Simulation summary

| Compound | System | Functional | Remark | Local s spin magnetization inside the PAW sphere [electrons] | p contribution to the atom's net spin in its projector augmented-wave (PAW) sphere [electrons] | l = 2 spin population in the atom's PAW augmentation sphere [electrons] |
|---|---|---|---|---|---|---|
| amorphous InGaZnO4 (a-InGaZnO4) | In atom (neighbours O at 2.12, 2.13, 2.13, 2.16, 2.28 and 2.35 Å; nearest metal Zn at 2.95 Å; 5.66 Å from the defect) at an O vacancy holding one H (charge 0; as H on metal; the missing O was bonded to 1 Ga and 2 Zn; nearest metals Ga at 1.7 Å, Zn at 2.1 Å, In at 2.6 Å, Zn at 3.0 Å and Zn at 3.4 Å) | r²SCAN | a learned potential made the glass; this form is never the stable one in HSE06 | 0.002 | 0.000 | 0.000 |